PdAgAl₄ (R3̄m, no. 166), 7.5 GPa / DFT-PBE / density of states within about 0.2 eV of the Fermi level 0.332 states/eV per atom
rutile stannic oxide (P4₂/mnm, no. 136), under biaxial strain of +2% in the (001) plane / DFT-PBE / lowest optical phonon at the zone centre (negative if imaginary) 101.0 cm⁻¹
LaLuAl₂O₆ (P3̄m1, no. 164) / DFT-r2SCAN / computed band gap 3.94 eV
InAl₂As₂Bi (P3m1, no. 156) / DFT-r2SCAN / density of states within about 0.2 eV of the Fermi level 0.105 states/eV per atom / shear modulus (Hill average) 25.38 GPa / Young's modulus (Hill average) 65.98 GPa / elastic constant C11 89.89 GPa / elastic constant C12 37.13 GPa / elastic constant C13 32.70 GPa
ordered Ga₁.₅Al₀.₅O₃ (Cm, no. 8) / MACE-MPA-0 (machine-learned potential) / volume 10.7 Å³ per atom
Ge4Si (Imma), -1.5% biaxial strain in the (010) plane / Tersoff (force field) / energy relative to the unstrained cell 5.862 meV/atom / mean in-plane stress, positive in tension -2.908 GPa
Pb₂TiSnO₆ (Amm2, no. 38), [010], [001] shear strain component = +2.4% / TPSS (remark: doubtful: the cells may differ in a second way, such as a distortion that only some of them made, so their differences needn't come from the stated change) / hole mass (harmonic mean over directions) 0.770 m_e
galena (PbS) (Fm-3m) / GW (G0W0 from PBE) / computed band gap 0.79 eV [measured: band gap = 0.41 eV (cubic, 298 K)]